the reactant complex of the gas-phase ligand exchange HfH3I + SiH4 → HfH4 + SiH3I, singlet by r2SCAN-D4//ωB97X-D3(BJ) (remark: not checked against measurements) → enthalpy at 298 K relative to the separated reactants -35.9 kJ/mol
Si-C bond scission of SiF3-CH2Cl by water in aqueous solution (cluster model of an as-made or plasma-exposed low-k film), 3 further explicit waters, in pure water, associative path by ωB97M-V/SMD//B3LYP-D4 (remark: this method missed its lab check; no saddle was found, so a constrained structure stands in for it) → Gibbs energy of the first transition state relative to the separated reactants (Si-O forms, 25 °C) 21.4 kJ/mol